[DFT (r2SCAN)] EuRh3B2 (P6/mmm): ε_1 at 633 nm = -0.44, imaginary part of the dielectric function at 633 nm = 21